Computed values

| Compound | Functional | Remark | Shortest bond from adsorbate Al to surface Co [Å] | Shortest bond from adsorbate Al to surface Al [Å] | Shortest bond from adsorbate C to surface Co [Å] | Longest Al-C bond length within the adsorbate [Å] | Al-H bond length within the adsorbate [Å] |
|---|---|---|---|---|---|---|---|
| Al(CH3)3 adsorbed on Al/Co-terminated CoAl(110) | rev-vdW-DF2 | some starts fell apart, so it may be short-lived | 2.39 | 2.61 | 2.19 | 2.15 | 2.02 |